Simulation summary

isoferroplatinum (FePt$_3$), point defect $\mathrm{Mg_{Fe}}$, site fraction 1/8 | WC (remark: not the ground state) | electronic DOS in a window of about ±0.4 eV centered on the Fermi energy 0.987 states/eV per atom | spin polarisation of the electronic states near the Fermi level -31.83 % | total magnetic moment per cell 29.36 μ_B | maximum spin magnetic moment on a single atom 3.228 μ_B
Ti$_2$CAs (R$\bar{3}$m), Ti-site vanadium, site fraction 1/14 | HSE06 (remark: doubtful: it includes the strain energy of another functional's geometry) | ΔE$_{sub}$ 0.82 eV